Calculated properties

At the B2GP-PLYP-D3(BJ)//ωB97X-D3(BJ) level, gaseous CF3SO3H (name: trifluoromethanesulfonic acid) shows an adiabatic ionization energy of 11.45 eV.